| formula | space group | system | theory | remark | result | expt. |
|---|---|---|---|---|---|---|
| beta-cobalt metal | - | (110) face, 4.9 Å thick | GGA-PBEsol | doubtful: it includes the strain energy of another functional's geometry | specific surface energy 3.46 J/m2 | Co (Fm-3m): mean surface energy = 2.282 J/m² (high temperature, near melting point) |
| RuNiSi2 | P21, no. 4 | (100) face, 9.1 Å thick | WC | - | work function 4.52 eV | - |